{"compound": "Sc6ZnAl5", "space_group": "Cmmm", "method": "r2SCAN+D3(BJ)", "mean atomic volume [Å³ per atom]": 19}
{"compound": "monoclinic ordered Sc0.125In0.875N", "space_group": "C2/m, #12", "system": "C incorporated on the N sublattice (site 1 of 4), 1 in every 16 substituted", "method": "r²SCAN", "cell length a [Å]": 21.58, "lattice parameter b [Å]": 3.294, "c-axis lattice parameter [Å]": 5.673, "average distance from the dopant site to its 6 nearest neighbors [Å]": 2.321, "volumetric strain based on volume per atom [%]": 0.717}
{"compound": "Rb2SrZn2Se2S2", "space_group": "Cm", "method": "HSE", "calculated band gap [eV]": 2.8}
{"compound": "orthorhombic AgCu3(001) surface", "space_group": "Imma, #74", "system": "slab thickness = 14.8 Å", "method": "optPBE-vdW", "work function Φ [eV]": 4.7}
{"compound": "orthorhombic CsNa2F3", "space_group": "Immm, #71", "method": "GGA-PBEsol", "Hill shear modulus [GPa]": 17.35, "VRH-averaged elastic modulus E [GPa]": 44.74, "Voigt-Reuss-Hill Poisson ratio ν_VRH": 0.290, "longitudinal sound velocity v_l (polycrystalline) [km/s]": 3.938, "speed of sound (shear waves, polycrystal) [km/s]": 2.143}
{"compound": "delafossite copper aluminum dioxide", "space_group": "R-3m, #166", "system": "Pd incorporated on the Cu sublattice, 1 in every 16 substituted", "method": "r2SCAN+rVV10", "remark": "doubtful: it includes the strain energy of another functional's geometry", "substitution energy E_sub [eV]": 0.7}
{"compound": "A15 V3Ni", "system": "Ti incorporated on the Ni sublattice, 1 in every 8 substituted", "method": "OFR2", "electronic density of states near the Fermi level (within about 0.4 eV) [states/eV per atom]": 1.224}
{"compound": "monoclinic Cu2ZrS3", "space_group": "P2_1/m, #11", "system": "nanosheet, 3 ML", "method": "rVV10", "electron affinity χ [eV]": 4.9}
{"compound": "NbPt2", "space_group": "Immm", "system": "Pb substituting for Pt, 1 in 18", "method": "r2SCAN+SOC", "remark": "doubtful: it includes the strain energy of another functional's geometry", "substitution energy E_sub [eV]": 2.2}
{"compound": "orthorhombic CsCdZn3As3", "space_group": "Pmm2, #25", "system": "neutral vacancy on the Zn sublattice (site 3 of 3), pure-element reservoirs, 32-atom supercell", "method": "PET-OMat-S (machine-learned potential)", "energy of formation [eV]": 0.9}
{"compound": "MoAl", "system": "(100) slab, thickness ~8 Å, Pt replacing the outermost Al atoms", "method": "HSE", "electronic density of states near the Fermi level (within about 0.2 eV) [states/eV per atom]": 0.397}
{"compound": "trigonal AuInSb", "space_group": "P3m1, #156", "method": "PET-OMAD-S (machine-learned potential)", "Hill shear modulus [GPa]": 7.91, "VRH-averaged elastic modulus E [GPa]": 22.70, "single-crystal elastic constant C11 [GPa]": 68.95, "single-crystal elastic constant C12 [GPa]": 47.97, "single-crystal elastic constant C13 [GPa]": 60.24, "single-crystal elastic constant C33 [GPa]": 66.79}